{"compound": "methylated a-SiO2 slab modeling SiOCH, bearing 2.8 Si-CH3 groups and 1.4 OH groups per nm²", "system": "reaction [C10H22Si]H* + RuO4 → [C10H22Si]ORuO2(OH)* at a full inhibitor layer of (dimethylamino)dimethyl(octyl)silane (bound by SiMe2(nOct)(NMe2) + H* → SiC10H23* + C2H7N; 0.7 per nm²), 1.45 nm² supercell, gas pressure 10 Pa", "method": "transition-state theory on HSE06-D3(BJ)//r2SCAN+rVV10", "remark": "not checked against measurements; its electronic state is in doubt; one patch of a glass that a learned potential made; the product can fall back, so it assumes a further step that takes 1 s; the slab may have a lower form; with estimated vibrations", "log₁₀ of the net reaction rate per surface site (s⁻¹) at 150 °C, side reactions ignored": -4.3, "log₁₀ of the net reaction rate per surface site (s⁻¹) at 250 °C, side reactions ignored": -3.3, "log₁₀ of the net reaction rate per surface site (s⁻¹) at 350 °C, side reactions ignored": -2.6}
{"compound": "(0001)-oriented β-Si3N4 surface exposing 6.0 Si-H sites/nm² and 6.0 NH sites/nm²", "system": "reaction Si-H* + HfCl4 → Si-HfCl3* + HCl, 1.50 nm² supercell, gas pressure 10 Pa", "method": "transition-state theory on rev-vdW-DF2//r2SCAN+rVV10", "remark": "this method missed its lab check on sticking probabilities; with estimated vibrations", "log₁₀ of the net reaction rate per surface site (s⁻¹) at 150 °C, side reactions ignored": -21.4, "log₁₀ of the net reaction rate per surface site (s⁻¹) at 250 °C, side reactions ignored": -17.5, "log₁₀ of the net reaction rate per surface site (s⁻¹) at 350 °C, side reactions ignored": -14.9, "log₁₀ of the net reaction rate per surface site (s⁻¹) at 450 °C, side reactions ignored": -13.0}